Calculated properties

Crystal; Symmetry; Case; Theory; Remark; Substitution energy E_sub [eV]
zirconium titanium vanadium nitride ZrTi2VN4; R-3m, rhombohedral; C substituting for N (next to 3 Ti and 3 Zr), site fraction 1/16; DFT-r2SCAN; -; 1.55
palladium indium germanide Pd5InGe; P4/mmm, tetragonal; Cu substituting for Pd (12-fold site), site fraction 1/20; MACE-MPA-0 (machine-learned potential); -; 0.51
manganese hafnium arsenide MnHfAs2; P-3m1, trigonal; Sb substituting for As (next to 3 Hf and 3 Mn), site fraction 1/16; PET-OMat-S (machine-learned potential); -; 0.83
Rb2VF2Cl4; C2/m; O substituting for Cl (site 1 of 2), 1 in 16; r2SCAN+D3(BJ)-ATM; doubtful: it includes the strain energy of another functional's geometry; -0.30
Ga2Al4AsSb5; C2; Te substituting for Sb (site 2 of 5), 1 in 15; DFT-PBEsol; doubtful; 0.08
Al2O4Zn spinel; -; Pd substituting for Al, site fraction 1/8; DFT-HSE06; -; 7.62
lanthanum ruthenium palladium silicide LaRuPdSi2; I-4m2, tetragonal; Ba substituting for La, site fraction 1/9; vdW-DF3-opt1; -; 1.45
scandium indium gallium nitride ScIn4GaN6; P3, trigonal; Ge substituting for In (site 1 of 2), site fraction 1/12; DFT-r2SCAN; -; 0.16
intermetallic YbPt3; Pm-3m, cubic; Fe substituting for Pt, site fraction 1/24; MACE-MPA-0 (machine-learned potential); -; 0.63
intermetallic NbCo4Al; F-43m, cubic; Ge substituting for Al, site fraction 1/4; DFT-PBEsol; -; 0.99
A15 AlV3; -; Mo substituting for Al, site fraction 1/8; SevenNet-l3i5 (machine-learned potential); -; 0.00
3R β-CCuNS; R3m, rhombohedral; Ni substituting for Cu, site fraction 1/8; PET-OMat-S (machine-learned potential); -; 0.56